* C interstitial at the asymmetric Σ75 (3 -4 0)/(2 -11 10) grain boundary in bcc W (52.2°), stability rank 122 (of 135 sites, from the most stable down) by ML interatomic potential, 0.66 solute atoms per nm² of area: r²SCAN (remark: not checked against measurements) ΔE<sub>seg</sub> (reference: solute at its most stable site in bulk W, negative = favourable) -0.36 eV